Simulation summary

We ran PBE on SnSi2Ge2 in Cm (remark: doubtful: it includes the strain energy of another functional's geometry) and found that its enthalpy of formation is 0.08 eV/atom.
When Ta3In5 in Im-3m is calculated with PW91 (remark: doubtful: it includes the strain energy of another functional's geometry), the enthalpy of formation is 0.51 eV/atom.
We ran r²SCAN+rVV10 on Zr3MoC4 in C2/m (remark: doubtful: it includes the strain energy of another functional's geometry) and found that its enthalpy of formation is -0.80 eV/atom.
We ran r²SCAN+D3(BJ)-ATM on ScAlN2 in P4/mmm and found that its enthalpy of formation is -1.68 eV/atom.